Within rev-vdW-DF2, cyclo[C(CH2CH3)CH2CH2CH2CH2CH2](ads) on Ru(10-11) is found to have a d_min(C–Ru), adsorbate C to surface Ru of 2.17 Å, a d_min(H–Ru), adsorbate H to surface Ru of 1.80 Å, a maximum C-C bond length within the adsorbate of 1.54 Å and a largest C-H bond length inside the adsorbate of 1.26 Å.